{"formula": "clean p(2×2)-reconstructed Si0.5Ge0.5(100) surface with asymmetric dimers", "case": "Hf atom (bonded to 4 N, and to 2 Ge of the surface) of intact adsorbed Hf(NMe2)4, 0.82 nm⁻² coverage", "xc": "r²SCAN on r²SCAN+rVV10 geometries", "remark": "one random arrangement of the alloy; a bond of the surface opens", "Bader charge of Hf (ground state) [e]": 2.25}